Calculated properties

Mg2AsF (Pmmn)
functional: r²SCAN
mean atomic volume: 16.6 Å^3/atom

HfCr2B2 (I4/mmm)
functional: r²SCAN
mean atomic volume: 10.7 Å^3/atom